DFT results

With DD-PBE0 on HSE06 geometries, we obtain for a N-site vacancy neighboring Fe substituting for Ga in hexagonal gallium mononitride (charge 0, spin 2, about Cs symmetry, nucleus: Ga with 3 N at 1.94 Å, 3.08 Å from the atom with the most spin) a ⁶⁹Ga quadrupolar coupling constant CQ of 41.3 MHz and an atomic spin population (Voronoi partitioning) of 0.015 electrons. With DD-PBE0 on HSE06 geometries, we obtain for N at an interstitial site in β-gallium sesquioxide (charge +2, spin 1/2, about C1 symmetry, nucleus: Ga with 4 O at 1.83 to 1.89 Å, 2.86 Å from the atom with the most spin) a ⁶⁹Ga quadrupolar coupling constant CQ of 14.6 MHz and an atomic spin population (Voronoi partitioning) of 0.003 electrons.